At the hybrid DFT (HSE06) level, the neutral V(W) defect (next to 6 Ta and 2 Ti) in monoclinic TiTa₅W₆ (space group C2/m, monoclinic) (24 atoms per supercell, pure elements as reference) (remark: doubtful: it includes the strain energy of another functional's geometry) shows a defect formation enthalpy ΔHf of 3.37 eV.